Calculations on Ga6PN5 [P31m] (+1% biaxial strain in the (0001) plane) with DFT (PBEsol) yield an elastic strain energy of 2.784 meV per atom and a mean in-plane stress (negative in compression) of 3.455 GPa.